Q: What does PBEsol ΔSCF on r²SCAN+rVV10 geometries give for an N atom (bonded to 2 C and Si, and to Si of the surface) of intact adsorbed SiMe2(NMe2)2 on low-cristobalite SiO₂(101) with surface fluorine at an areal density of 4.9 nm⁻² (coverage 0.61 per nm²) (remark: not checked against measurements)?
A: The core-level N 1s binding-energy shift (relative to N bonded to 2 C and Si in gaseous SiMe2(NMe2)2) is 1.93 eV.